Simulation summary

formula & symmetry & method & remark & result \\
\hline
Na3Mn2O5 & P-1 & r²SCAN+U & the magnetic order is undecided & net magnetization 0.70 μB/atom \\
monoclinic NbSe2I2 & #12 & r²SCAN+D4 & - & heat of formation -0.68 eV/atom \\